Simulation summary

InGa3AsBi3 (Amm2) by DFT-LDA -> volume 30 Å³ per atom
PtAgKF6 (P312), biaxially strained by +2% in the (0001) plane by r²SCAN -> strain perpendicular to the (0001) plane -4.021 %
ZrTi2Se6 (C2/m) by HSE06+D3(BJ) (remark: doubtful) -> theoretical E_g (direct) 0.504 eV
Au2NiCo3Mn2N (Fmm2), biaxially strained by -1.5% in the (001) plane by r²SCAN -> electronic DOS in a window of about ±0.2 eV centered on the Fermi energy 0.548 states/eV per atom, electron spin polarization in an energy window around E_F -24.75 %, largest single-site spin moment (m_max) 3.320 Bohr magnetons, energy relative to the unstrained structure 4.025 meV atom⁻¹, average in-plane normal stress (+ tensile, − compressive) -3.867 GPa